First-principles data

germanium dangling bond with two Ge neighbors and one O neighbor, near the interface between Ge(001) and HfO2, 0.4 Å into the Ge from interface 2, the lower (001) face of Ge against HfO2, total charge -1, reaction: Ge-H + H in a bond of the channel → bare Ge + H2; HISS (remark: one path at one site in one model; the bonds that change differ from those named; may include a change elsewhere in the stack; not checked against measurements); energy of the transition state relative to the neutral dangling bond alone, H2 in the gas and an electron at the conduction edge of Ge: 1.23 eV